DFT results

r2SCAN gives the pair of substitutional As on the Si site and off-centre substitutional C on the Ni site in NiSi (space group #62) (structure type: MnP, supercell size: 96 sites) an As–C distance in the lowest-energy configuration found of 3.09 Å.